PBEsol on r²SCAN+rVV10 geometries predicts that a Pca2_1 ZrO2 (001) slab in vacuum (6 cation layers) (polar axis c, with 2 × (OH⁻ added on the positive face and H⁺ added on the negative face) per 27 Å² cell, faces named by its polarization as cut) (remark: not checked against measurements; the film left that phase as it relaxed, and what it became depends on the search) has a slab energy in excess of the bulk crystal and free H2O at 0 K, divided by the total area of both surfaces of 0.211 J/m2 and an energy with respect to the bulk monoclinic (P21/c) phase and isolated H2O at 0 K of 110.8 meV per cation.
r²SCAN on r²SCAN+rVV10 geometries gives a Pca2_1 Hf0.5Zr0.5O2 (101) slab in vacuum (3 cation layers) (polar axis c, Hf and Zr in alternate planes, bare, faces named by its polarization as cut) (remark: not checked against measurements; the film left that phase as it relaxed, and what it became depends on the search) a slab energy in excess of the bulk crystal divided by the total area of both surfaces of 1.651 J/m2, an energy difference E − E_m (m: bulk monoclinic P21/c phase) of 1318.4 meV per cation and a vacuum level offset ΔE_vac (positive polar face minus negative polar face) of 0.07 eV.
r²SCAN+rVV10 gives a substrate-free ultrathin HfO2 film (polar orthorhombic Pmn21 parent phase, (101) orientation, 5 cation layers) (indexed on a 3.4 × 5.1 × 3.8 Å cell, bare, faces named by its polarization as cut) (remark: not checked against measurements; the film left that phase as it relaxed, and what it became depends on the search) a slab energy in excess of the bulk crystal divided by the total area of both surfaces of 1.773 J/m2, an energy difference E − E_m (m: bulk monoclinic P21/c phase) of 688.3 meV per cation and a vacuum level offset ΔE_vac (positive polar face minus negative polar face) of -0.04 eV.